Computed values

We ran r²SCAN on the point defect Ni_Pd (site 2 of 4) in Bi2Pd9Pt (#123) (1-in-18 replacement) and found that its average DOS within approximately ±0.4 eV of the Fermi level is 0.965 states/eV per atom. When the point defect Bi_Se (site 4 of 5) in V2Hf3Se10 (#2) (1-in-20 replacement) is calculated with TASK, the average DOS within approximately ±0.4 eV of the Fermi level is 0.374 states/eV per atom, the spin polarisation of the electronic states near the Fermi level is 70.11 %, the total spin moment per cell is 6.257 Bohr magnetons and the maximum local spin moment is 2.068 Bohr magnetons.